RbLiNpSe$_3$ (space group Cmcm) / r2SCAN+rVV10 shifted to the HSE06 gap / calculated offset of the absorption onset above the band gap 0.17 eV / optical absorption edge at 10 μm⁻¹ (direct transitions only) 2.72 eV / direct-transition absorption coefficient α(589 nm) 0.67 per μm / theoretical maximum power conversion efficiency of a 0.5 μm thick solar cell from direct absorption 19.1 %
Ag4TeO5 (space group C2/c) / r2SCAN shifted to the HSE06 gap / calculated offset of the absorption onset above the band gap 0.18 eV / optical absorption edge at 10 μm⁻¹ (direct transitions only) 2.76 eV / direct-transition absorption coefficient α(589 nm) 6.1 per μm / theoretical maximum power conversion efficiency of a 0.5 μm thick solar cell from direct absorption 26.1 %
LiPr$_2$RuO$_6$ (space group P2$_1$/c) / r2SCAN shifted to the HSE06 gap (remark: 4f levels left out) / calculated offset of the absorption onset above the band gap 0.27 eV / optical absorption edge at 10 μm⁻¹ (direct transitions only) 2.99 eV / direct-transition absorption coefficient α(589 nm) 0.00 per μm / theoretical maximum power conversion efficiency of a 0.5 μm thick solar cell from direct absorption 6.7 %
Na$_3$YU$_2$Te$_6$ (space group C2/m) / r2SCAN+rVV10 shifted to the HSE06 gap / calculated offset of the absorption onset above the band gap 0.03 eV / optical absorption edge at 10 μm⁻¹ (direct transitions only) 1.50 eV / direct-transition absorption coefficient α(589 nm) 12 per μm / theoretical maximum power conversion efficiency of a 0.5 μm thick solar cell from direct absorption 31.9 %
CuNbS3 (space group Pnma) / r2SCAN shifted to the HSE06 gap / calculated offset of the absorption onset above the band gap 0.03 eV / optical absorption edge at 10 μm⁻¹ (direct transitions only) 1.27 eV / direct-transition absorption coefficient α(589 nm) 18 per μm / theoretical maximum power conversion efficiency of a 0.5 μm thick solar cell from direct absorption 30.5 %
CsCrVCl$_6$ (space group P312) / r2SCAN+U+rVV10 shifted to the HSE06 gap / calculated offset of the absorption onset above the band gap 0.03 eV / optical absorption edge at 10 μm⁻¹ (direct transitions only) 2.08 eV / direct-transition absorption coefficient α(589 nm) 17 per μm / theoretical maximum power conversion efficiency of a 0.5 μm thick solar cell from direct absorption 8.0 %
Ac$_2$CoPuO$_8$ (space group P$\bar{1}$) / r2SCAN+U shifted to the HSE06 gap / calculated offset of the absorption onset above the band gap 0.45 eV / optical absorption edge at 10 μm⁻¹ (direct transitions only) 2.98 eV / direct-transition absorption coefficient α(589 nm) 0.00 per μm / theoretical maximum power conversion efficiency of a 0.5 μm thick solar cell from direct absorption 9.7 %
NaPbAs (space group P63mc) / r2SCAN+rVV10 shifted to the HSE06 gap / calculated offset of the absorption onset above the band gap 0.63 eV / optical absorption edge at 10 μm⁻¹ (direct transitions only) 1.82 eV / direct-transition absorption coefficient α(589 nm) 26 per μm / theoretical maximum power conversion efficiency of a 0.5 μm thick solar cell from direct absorption 2.3 %
In2Se3 (space group R-3) / r2SCAN+rVV10 shifted to the HSE06 gap / calculated offset of the absorption onset above the band gap 0.48 eV / optical absorption edge at 10 μm⁻¹ (direct transitions only) 2.16 eV / direct-transition absorption coefficient α(589 nm) 8.7 per μm / theoretical maximum power conversion efficiency of a 0.5 μm thick solar cell from direct absorption 8.2 %
RbCu2TaTe4 (space group Ama2) / r2SCAN+rVV10 shifted to the HSE06 gap / calculated offset of the absorption onset above the band gap 0.23 eV / optical absorption edge at 10 μm⁻¹ (direct transitions only) 2.40 eV / direct-transition absorption coefficient α(589 nm) 2.8 per μm / theoretical maximum power conversion efficiency of a 0.5 μm thick solar cell from direct absorption 19.9 %
Li$_3$Cd$_2$RuO$_6$ (space group C2/m) / r2SCAN shifted to the HSE06 gap / calculated offset of the absorption onset above the band gap 0.13 eV / optical absorption edge at 10 μm⁻¹ (direct transitions only) 2.88 eV / direct-transition absorption coefficient α(589 nm) 0.00 per μm / theoretical maximum power conversion efficiency of a 0.5 μm thick solar cell from direct absorption 9.7 %
Ba$_2$AmWO$_6$ (space group C2/m) / r2SCAN+U shifted to the HSE06 gap / calculated offset of the absorption onset above the band gap 0.19 eV / optical absorption edge at 10 μm⁻¹ (direct transitions only) 1.24 eV / direct-transition absorption coefficient α(589 nm) 8.1 per μm / theoretical maximum power conversion efficiency of a 0.5 μm thick solar cell from direct absorption 26.2 %
Mg6Pb2Ge (space group Immm) / r2SCAN shifted to the HSE06 gap / calculated offset of the absorption onset above the band gap 0.91 eV / optical absorption edge at 10 μm⁻¹ (direct transitions only) 1.75 eV / direct-transition absorption coefficient α(589 nm) 33 per μm / theoretical maximum power conversion efficiency of a 0.5 μm thick solar cell from direct absorption 1.9 %
BaCdGeSe$_4$ (space group Ama2) / r2SCAN+rVV10 shifted to the HSE06 gap / calculated offset of the absorption onset above the band gap 0.59 eV / optical absorption edge at 10 μm⁻¹ (direct transitions only) 3.45 eV / direct-transition absorption coefficient α(589 nm) 0.00 per μm / theoretical maximum power conversion efficiency of a 0.5 μm thick solar cell from direct absorption 4.4 %
CaIrF6 (space group R-3) / r2SCAN shifted to the HSE06 gap / calculated offset of the absorption onset above the band gap 0.10 eV / optical absorption edge at 10 μm⁻¹ (direct transitions only) 2.32 eV / direct-transition absorption coefficient α(589 nm) 0.00 per μm / theoretical maximum power conversion efficiency of a 0.5 μm thick solar cell from direct absorption 5.0 %
TlIn4I5 (space group R-3m) / r2SCAN+rVV10 shifted to the HSE06 gap / calculated offset of the absorption onset above the band gap 0.06 eV / optical absorption edge at 10 μm⁻¹ (direct transitions only) 2.69 eV / direct-transition absorption coefficient α(589 nm) 3.2 per μm / theoretical maximum power conversion efficiency of a 0.5 μm thick solar cell from direct absorption 26.1 %
Sr$_4$TiRuO$_8$ (space group Cmmm) / r2SCAN shifted to the HSE06 gap / calculated offset of the absorption onset above the band gap 1.43 eV / optical absorption edge at 10 μm⁻¹ (direct transitions only) 3.67 eV / direct-transition absorption coefficient α(589 nm) 0.012 per μm / theoretical maximum power conversion efficiency of a 0.5 μm thick solar cell from direct absorption 3.0 %
YZnInTe$_3$ (space group P2$_1$/m) / r2SCAN+rVV10 shifted to the HSE06 gap / calculated offset of the absorption onset above the band gap 0.35 eV / optical absorption edge at 10 μm⁻¹ (direct transitions only) 2.57 eV / direct-transition absorption coefficient α(589 nm) 4.0 per μm / theoretical maximum power conversion efficiency of a 0.5 μm thick solar cell from direct absorption 22.8 %
CsKO (space group R3m) / r2SCAN+rVV10 shifted to the HSE06 gap / calculated offset of the absorption onset above the band gap 0.60 eV / optical absorption edge at 10 μm⁻¹ (direct transitions only) 3.95 eV / direct-transition absorption coefficient α(589 nm) 0.00 per μm / theoretical maximum power conversion efficiency of a 0.5 μm thick solar cell from direct absorption 2.4 %
NaCoRuCl6 (space group C2) / r2SCAN+U shifted to the HSE06 gap / calculated offset of the absorption onset above the band gap 0.03 eV / optical absorption edge at 10 μm⁻¹ (direct transitions only) 2.54 eV / direct-transition absorption coefficient α(589 nm) 2.2 per μm / theoretical maximum power conversion efficiency of a 0.5 μm thick solar cell from direct absorption 15.3 %
HfZrSeS$_5$ (space group Pm) / r2SCAN+rVV10 shifted to the HSE06 gap / calculated offset of the absorption onset above the band gap 0.41 eV / optical absorption edge at 10 μm⁻¹ (direct transitions only) 2.76 eV / direct-transition absorption coefficient α(589 nm) 0.70 per μm / theoretical maximum power conversion efficiency of a 0.5 μm thick solar cell from direct absorption 18.7 %
K$_2$SrCdBiSb (space group Pmc2$_1$) / r2SCAN+rVV10 shifted to the HSE06 gap / calculated offset of the absorption onset above the band gap 0.12 eV / optical absorption edge at 10 μm⁻¹ (direct transitions only) 1.77 eV / direct-transition absorption coefficient α(589 nm) 16 per μm / theoretical maximum power conversion efficiency of a 0.5 μm thick solar cell from direct absorption 14.0 %
Rb$_3$TeS$_2$ (space group P$\bar{6}$2m) / r2SCAN+rVV10 shifted to the HSE06 gap / calculated offset of the absorption onset above the band gap 1.68 eV / optical absorption edge at 10 μm⁻¹ (direct transitions only) 2.97 eV / direct-transition absorption coefficient α(589 nm) 0.32 per μm / theoretical maximum power conversion efficiency of a 0.5 μm thick solar cell from direct absorption 4.1 %
K4Ag3O6 (space group C2/m) / r2SCAN shifted to the HSE06 gap / calculated offset of the absorption onset above the band gap 0.01 eV / optical absorption edge at 10 μm⁻¹ (direct transitions only) 1.05 eV / direct-transition absorption coefficient α(589 nm) 0.00 per μm / theoretical maximum power conversion efficiency of a 0.5 μm thick solar cell from direct absorption 19.5 %